Ge6NbTa2 (C222), (001) slab, 20.5 Å thick film by r²SCAN -> work function Φ 4.44 eV
Mo3TlSe3 (P63/m), (0001) surface, 4.5 Å film by GGA-PBEsol (remark: doubtful) -> work function Φ 4.50 eV